DFT results

Q: What does PET-OMat-S (machine-learned potential) give for orthorhombic Y₂CrTeO₈ (space group Cmmm)?
A: The volume is 13 Å³/atom.

Q: What does r²SCAN give for tetragonal intermetallic MoCr₈ (space group I4/mmm)?
A: The lattice constant a is 8.594 Å, the lattice constant c is 2.868 Å, the density is 8.027 g/cm³ and the mean distance to the nearest neighbour is 2.425 Å.

Q: What does TPSSh give for trigonal Cd₅MgSe₄Te₂ (space group P3m1)?
A: The calculated smallest direct gap is 1.047 eV.

Task: estimate the HSE06 result for tetragonal intermetallic Re₄Fe₂PtPd₃ (space group P4mm) (at the lattice parameters of Re₄Fe₂PtNi₃).
Answer: calculated band gap 0.0 eV